First-principles data

With r2SCAN ΔSCF, we obtain for Re substituting for Ga in CuAu-I ordered GaInAs2 (P-4m2, No. 115) (In and Ga in alternate (001) planes (the real alloy is mostly random), charge 0, atom: As with 1 Re at 2.40 Å, 1 Ga at 2.51 Å and 2 In at 2.65 Å, 2.4 Å from the defect) (remark: such values missed their lab check; one k-point can split like atoms by about 0.3 eV) a ΔBE(As 3d) vs. defect-free bulk of -0.06 eV, an initial-state component of the arsenic 3d XPS chemical shift, referenced to the defect-free host of -0.01 eV and a final-state term of the As 3d CLS (referenced to the defect-free bulk) of -0.05 eV.